[LAK + Boltzmann transport with a constant relaxation time] 413 MAX phase AlTi4N3, r2SCAN structure (remark: the same calculation in r2SCAN missed its lab check on Hall coefficients for a constant mean free path; a component's sign depends on the scattering that is assumed): ordinary weak-field Hall coefficient at 295 K (negative if electron-like) (field along a) = -21.0 ×10⁻¹⁰ m³/C, ordinary weak-field Hall coefficient at 295 K (negative if electron-like) (field along c) = -30.0 ×10⁻¹⁰ m³/C, ordinary weak-field Hall coefficient at 295 K (negative if electron-like) (averaged over directions) = -24.0 ×10⁻¹⁰ m³/C
[RPBE + Boltzmann transport with electron-phonon scattering] B2 ScCd (#221) (remark: the same calculation in r2SCAN missed its lab check on Hall coefficients for a constant mean free path; may not be converged): ordinary weak-field Hall coefficient at 295 K (negative if electron-like) = 0.063 ×10⁻¹⁰ m³/C, phonon-limited Hall mobility at 295 K = 0.33 cm²/(V s)